Calculated properties

1. CoNiRuSi6 (Imm2): DFT-LDA near-Fermi-level density of states (DOS, window half-width ≈ 0.2 eV) 0.361 states/eV per atom
2. Ca3IrNiO7 (I4mm): PBE+U net spin moment 0.2 μB per atom
3. CrLiTe2 (P-3m1): HSE03 calculated E_g 0.0 eV
4. CuGaSTe (I2_12_12_1), under biaxial strain of -0.8% in the (010) plane: PET-OMAD-S (machine-learned potential) average volume per atom 22 Å³ per atom
5. Ge5N8Sn (Pm): GGA-PBE average volume per atom 13 Å³ per atom
6. Li4Cd2SnGeS8 (Pm), at 2 GPa: GGA-PBEsol calculated E_g 2.2 eV
7. beta-HgS (F-43m): DFT-LDA shear modulus (VRH average) 13.70 GPa, VRH Young's modulus 38.41 GPa, c11 74.57 GPa, c12 60.75 GPa, c44 21.60 GPa, Poisson's ratio (Voigt–Reuss–Hill average) 0.402; vs observed: C11 = 81.3 GPa (β, 300 K), C12 = 62.2 GPa (cubic), C44 = 26.4 GPa (cubic)
8. LiAs (P4/mmm): LAK calculated E_g 0.0 eV
9. CuGaS2 (P4/mmm), +2% uniaxial strain along [001]: GGA-PBEsol a-axis lattice constant 3.513 angstrom, c 5.009 angstrom, density 5.302 g/cm3, ⟨d_NN⟩ 2.484 angstrom, shortest Ga–neighbor distance in the first coordination shell 2.484 angstrom, maximum distance from Ga to its first-shell neighbors 2.504 angstrom; vs observed: unstrained CuGaS2 (chalcopyrite, I-42d): density = 4.35 g/cm³
10. In2O3 (Pbca), [100]–[001] shear strain: +1.5%: r2SCAN meta-GGA (remark: doubtful) reciprocal of the direction-averaged inverse hole effective mass 2.462 m_e
11. Cd2S3Se2Zn3 (R3m), under biaxial strain of +0.8% in the (0001) plane: WC calculated direct band gap 1.383 eV
12. MoS2Se2W (P-6m2), +1% [1-100] uniaxial strain: PBE+D3(BJ) average volume per atom 19 Å³ per atom